DFT results

Q: What does DFT (r2SCAN) give for the (110) surface of Mo2Cu3Ga8 in I-43d (ending in Ga over CuGa2 and, on the other side, ending in Mo over CuGa2)?
A: The average surface formation energy is 1.46 J/m² and the mean tensile surface stress τ (in-plane average) is 1.4 N/m.

Q: What does r2SCAN+U give for a (0001)-oriented surface of trigonal NiSnTeO<sub>6</sub> in P-31c, trigonal (Sn-terminated, with 3 O beneath and, on the other side, terminated by 3 O, with NiTe beneath)?
A: The average surface formation energy is 1.60 J/m², the occupied surface-state level above the bulk VBM is 0.38 eV and the mean tensile surface stress τ (in-plane average) is 0.8 N/m.

Task: estimate the r2SCAN+rVV10 result for a (10-11)-oriented surface of NiAs-type scandium monotelluride in P6<sub>3</sub>/mmc, hexagonal (Te-terminated, with Sc beneath and, on the other side, Sc-terminated, with Te beneath).
Answer: average surface formation energy 0.99 J/m² and mean tensile surface stress τ (in-plane average) 0.9 N/m

Q: What does DFT (r2SCAN) give for a (210)-oriented surface of tetragonal Mg<sub>2</sub>Ir<sub>5</sub>AlB<sub>2</sub> in P4/mbm, tetragonal (Mg-terminated, with Mg and Ir<sub>3</sub>Al beneath and, on the other side, Ir<sub>2</sub>B<sub>2</sub>-terminated, with Ir beneath)?
A: The average surface formation energy is 2.28 J/m² and the mean tensile surface stress τ (in-plane average) is 1.6 N/m.

Task: estimate the DFT (r2SCAN) result for the (0001) surface of Zr6CuBi2 in P-62m (ending in Zr3Cu over Zr3Bi2 and, on the other side, ending in Zr3Bi2 over Zr3Cu).
Answer: average surface formation energy 1.68 J/m² and mean tensile surface stress τ (in-plane average) 1.3 N/m

Task: estimate the DFT (r2SCAN) result for a (010)-oriented surface of orthorhombic YPt<sub>2</sub>Si in Pnma, orthorhombic (terminated by half a plane of Pt, with Pt beneath and, on the other side, terminated by half a plane of Pt, with YSi beneath).
Answer: average surface formation energy 1.87 J/m² and mean tensile surface stress τ (in-plane average) -0.1 N/m

Q: What does DFT (r2SCAN) give for a (0001)-oriented surface of NiAs-type molybdenum mononitride in P6<sub>3</sub>/mmc, hexagonal (N-terminated, with Mo beneath and, on the other side, Mo-terminated, with N beneath)?
A: The average surface formation energy is 3.34 J/m² and the mean tensile surface stress τ (in-plane average) is -2.1 N/m.

Q: What does r2SCAN+rVV10 give for a (11-1)-oriented surface of monoclinic Ag<sub>2</sub>InGaTe<sub>2</sub>Se<sub>2</sub> in C2, monoclinic (Te-terminated, with Ga beneath and, on the other side, Ag-terminated, with Se beneath)?
A: The average surface formation energy is 0.45 J/m² and the mean tensile surface stress τ (in-plane average) is 0.1 N/m.

Q: What does DFT (r2SCAN) give for a (102)-oriented surface of tetragonal Ag<sub>2</sub>AlBS<sub>4</sub> in I-4, tetragonal (terminated by 2 S, with Ag<sub>2</sub>AlBS beneath and, on the other side, S-terminated, with Ag<sub>2</sub>AlBS beneath)?
A: The average surface formation energy is 0.48 J/m², the occupied surface-state level above the bulk VBM is 0.49 eV, the empty surface state depth below E<sub>C</sub> is 0.45 eV and the mean tensile surface stress τ (in-plane average) is 0.3 N/m.

Task: estimate the DFT (r2SCAN) result for a (101)-oriented surface of tetragonal Cu<sub>2</sub>GaAlS<sub>4</sub> in I-4, tetragonal (Cu-terminated, with S, Cu, S and Ga beneath and, on the other side, S-terminated, with Al, S and Ga beneath).
Answer: average surface formation energy 0.64 J/m² and mean tensile surface stress τ (in-plane average) -0.2 N/m

Q: What does DFT (r2SCAN) give for a (10-11)-oriented surface of hexagonal Ca<sub>3</sub>AuAl<sub>3</sub>Si<sub>2</sub> in P-62m, hexagonal (Al-terminated, with Ca beneath and, on the other side, Ca-terminated, with Al beneath)?
A: The average surface formation energy is 1.20 J/m² and the mean tensile surface stress τ (in-plane average) is 0.8 N/m.

Task: estimate the DFT (r2SCAN) result for the (0001) surface of Ti2ZnN in P63/mmc (ending in Ti over N and, on the other side, ending in Zn over Ti).
Answer: average surface formation energy 1.97 J/m² and mean tensile surface stress τ (in-plane average) 2.0 N/m